Within r2SCAN meta-GGA, Hf5Rh2B12 (space group R-3m) is found to have a ρ of 10.77 g/cm3, a ΔE vs. competing phases of 78 meV per atom, an atomisation energy per atom of 7.02 eV per atom and a DOS at E_F of 0.18 per eV per atom.

Within r2SCAN meta-GGA, Cu2SbTe2 (space group R-3m) is found to have a cell volume per atom of 27 Å^3/atom.

Within r2SCAN meta-GGA, NaNbO2 (space group P63/mmc) is found to have a bulk modulus K of 163 GPa.

In2GaN3 (space group P61) was studied in r2SCAN meta-GGA, where its cell volume per atom equals 14 Å^3/atom.

Within r2SCAN meta-GGA, a neutral O vacancy in NiV3O6 (space group R3) (O-rich) is found to have a formation energy of 4.9 eV.

AuSb16F47 (space group Cm) was studied in HSE06 hybrid DFT, where its calculated band-gap energy (incl. SOC) equals 3.17 eV.

Within r2SCAN meta-GGA, Ni5Si (space group Cmmm) is found to have a highest magnetic moment on any atom of 0.46 μ_B, a net magnetization of 0.35 T, an absolute spin polarisation at the Fermi level of 53 % and an energy of the lowest non-ferromagnetic order relative to the ferromagnetic state of 15 meV per magnetic atom.

Within r2SCAN meta-GGA, PbBe3ScAlO7 (space group Cmc21) is found to have a ρ of 5.40 g/cm3 and an atomisation energy per atom of 6.12 eV per atom.

Ba8Mo8O31(O2) (space group P1) was studied in r2SCAN meta-GGA, where its bulk modulus K equals 61 GPa.

Within the study of a defect (r²SCAN, against HSE06's band edges), a V_O center in tetragonal lithium indium oxide is found to have a formation energy of V_O at midgap in the O-poor limit of -0.47 eV.

praseodymium oxytelluride (space group I4/mmm) was studied in r2SCAN meta-GGA, where its formation energy equals -3.1 eV per atom.

Within r2SCAN meta-GGA, the (001) facet of bismuth tungstate (space group P212121) (remark: perhaps lowered by a distortion) is found to have a surface energy γ of 0.4 J/m2.